Calculated properties

SiCl2F2 adsorbed at the (011) face of PtSi with Si termination (axis convention b < a < c); rev-vdW-DF2; F-Si bond length within the adsorbate 1.58 Å; Si-Cl bond length within the adsorbate 2.02 Å
SiHF3 adsorbed at the (011) face of IrSi with Si termination (axis convention b < a < c); rev-vdW-DF2; F-Si bond length within the adsorbate 1.59 Å; Si-H bond length within the adsorbate 1.47 Å